{"formula": "Cu₂AlBSe₄", "sg": "No. 82", "case": "(101) surface plane", "xc": "r2SCAN+rVV10", "electron affinity (semilocal DFT) [eV]": 3.37, "semilocal ionisation potential IP = E_vac − EV [eV]": 5.24}
{"formula": "CaAl₂S₄", "sg": "No. 74", "case": "(001) surface plane", "xc": "r2SCAN", "valence band maximum below the vacuum level [eV]": 6.80}
{"formula": "corundum-type Mg₄Ta₂O₉", "xc": "HSE06", "optical permittivity ε_opt": 3.47, "minimum optical phonon frequency at q = 0 [cm-1]": 77, "frequency of the highest optical mode at the Γ point (LO–TO splitting included) [cm-1]": 830}
{"formula": "Y₃Cu₉Al₂", "sg": "No. 71", "xc": "r2SCAN", "calculated density [g/cc]": 6.64, "decomposition energy (negative if stable) [meV atom⁻¹]": 42, "cohesion energy [eV per atom]": 4.18, "density of states at the Fermi energy [per eV per atom]": 0.47}